Simulation summary

Within r2SCAN meta-GGA, Ca4Ga3Ge in Pmm2 is found to have a mean interband ε2 from 800 to 2500 nm of 15.
SrSn in Cmcm was studied in r2SCAN meta-GGA, where its mean interband ε2 from 800 to 2500 nm equals 6.4.
Sr<sub>2</sub>GaSi<sub>2</sub> in C2/m was studied in r2SCAN meta-GGA, where its mean interband ε2 from 800 to 2500 nm equals 19.
YRhGe3 in P2/m was studied in r2SCAN meta-GGA, where its mean interband ε2 from 800 to 2500 nm equals 25.